- amorphous SiO₂ with 4.1 OH per 100 Å² of surface, (ethylcyclopentadienyl)(pyrrolyl)ruthenium adsorbed on a full inhibitor layer of bis(dimethylamino)dimethylsilane (bound by SiMe2(NMe2)2 + H* → SiC4H12N* + C2H7N; 2.1 per nm²), less one molecule per cell,, slab cell with a surface area of 1.45 nm²: transition-state theory on optB88-vdW//r2SCAN+rVV10 (remark: not checked against measurements; one patch of a glass that a learned potential made; the reference layer relaxed to a lower form; the slab has a lower form; with estimated vibrations) Arrhenius activation energy of molecular desorption (250 °C) 1.25 eV, log10 of the rate constant of molecular desorption in s⁻¹ (150 °C) 3.0, log10 of the rate constant of molecular desorption in s⁻¹ (250 °C) 5.9, log10 of the rate constant of molecular desorption in s⁻¹ (350 °C) 7.8
- bare W(110), HfCl4 adsorbed on a full inhibitor layer of benzenethiol (bound by PhSH → C6H5* + S* + ½ H2; 2.0 per nm²), 1.48 nm² cell: transition-state theory on optB88-vdW//r2SCAN+rVV10 (remark: not checked against measurements; with estimated vibrations) Arrhenius activation energy of molecular desorption (250 °C) 1.17 eV, log10 of the rate constant of molecular desorption in s⁻¹ (150 °C) 4.3, log10 of the rate constant of molecular desorption in s⁻¹ (250 °C) 7.0, log10 of the rate constant of molecular desorption in s⁻¹ (350 °C) 8.8
- bare Ru(0001), MoCl5 adsorbed on a full inhibitor layer of pyridine (bound by pyridine → pyridine*; 2.5 per nm²), 1.57 nm² cell: transition-state theory on rev-vdW-DF2//r2SCAN+rVV10 (remark: not checked against measurements; with estimated vibrations) Arrhenius activation energy of molecular desorption (400 °C) 1.52 eV, log10 of the rate constant of molecular desorption in s⁻¹ (250 °C) 4.0, log10 of the rate constant of molecular desorption in s⁻¹ (400 °C) 7.2, log10 of the rate constant of molecular desorption in s⁻¹ (550 °C) 9.3
- amorphous Al2O3 with 7.2 OH per nm², MoF6 adsorbed on a full inhibitor layer of bis(dimethylamino)dimethylsilane (bound by SiMe2(NMe2)2 + H* → SiC4H12N* + C2H7N; 1.8 per nm²), less one molecule per cell,, 1.11 nm² cell: transition-state theory on optB88-vdW//r2SCAN+rVV10 (remark: not checked against measurements; one patch of a glass that a learned potential made; the slab has a lower form; with estimated vibrations) Arrhenius activation energy of molecular desorption (400 °C) 1.04 eV, log10 of the rate constant of molecular desorption in s⁻¹ (250 °C) 7.9, log10 of the rate constant of molecular desorption in s⁻¹ (400 °C) 10.2, log10 of the rate constant of molecular desorption in s⁻¹ (550 °C) 11.6
- a-Si₃N₄ with 4.3 NH₂/nm² and 4.3 NH/nm², bis(ethylcyclopentadienyl)ruthenium adsorbed on a full inhibitor layer of butylamine (bound by BuNH2 → C4H11N*; 1.7 per nm²), less one molecule per cell,, slab cell with a surface area of 1.16 nm²: transition-state theory on r2SCAN+rVV10 (remark: not checked against measurements; one patch of a glass that a learned potential made; the slab has a lower form; with estimated vibrations) Arrhenius activation energy of molecular desorption (250 °C) 0.93 eV, log10 of the prefactor of molecular desorption in s⁻¹ (250 °C) 18.2, log10 of the rate constant of molecular desorption in s⁻¹ (150 °C) 7.1, log10 of the rate constant of molecular desorption in s⁻¹ (250 °C) 9.3, log10 of the rate constant of molecular desorption in s⁻¹ (350 °C) 10.7
- pristine amorphous HfO₂, MoO2Cl2 adsorbed on a full inhibitor layer of (dimethylamino)trimethylsilane (bound by SiMe3(NMe2) → SiC3H9* + C2H6N*; 0.8 per nm²), slab cell with a surface area of 1.19 nm²: transition-state theory on r2SCAN+rVV10 (remark: not checked against measurements; one patch of a glass that a learned potential made; with estimated vibrations) Arrhenius activation energy of molecular desorption (400 °C) 1.47 eV, log10 of the prefactor of molecular desorption in s⁻¹ (400 °C) 17.0, log10 of the rate constant of molecular desorption in s⁻¹ (250 °C) 2.8, log10 of the rate constant of molecular desorption in s⁻¹ (400 °C) 6.0, log10 of the rate constant of molecular desorption in s⁻¹ (550 °C) 8.0